{"formula": "bare GaN(10-10)", "case": "surface Ga atom (bonded to 3 N, and to O of the adsorbate; level with the adsorbate-free surface's top heavy atom) beside intact adsorbed acetylacetone (enol), coverage 1.01 per nm²", "xc": "PBEsol ΔSCF on r2SCAN+rVV10 geometries", "remark": "its lab check passed, but had no case like this; its calibration, in a metal, may not carry over; at best metastable, as a reacted form is lower", "binding energy E_b of the gallium 2p3/2 level with respect to the vacuum level of the surface without adsorbates (calibrated to one measured line) [eV]": 1121.76}
{"formula": "β-Ga2O3 (010) surface without adsorbates", "case": "surface Ga atom (bonded to 4 O; 0.7 Å below the adsorbate-free surface's top heavy atom) beside reacted H2 (split into H (on Ga) and H (on O)), θ = 0.73 nm⁻²", "xc": "PBEsol ΔSCF on r2SCAN+rVV10 geometries", "remark": "its lab check passed, but had no case like this; the surface is metastable, as it has a lower form; its calibration, in a metal, may not carry over; other products may be lower", "binding energy E_b of the gallium 2p3/2 level with respect to the vacuum level of the surface without adsorbates (calibrated to one measured line) [eV]": 1123.81}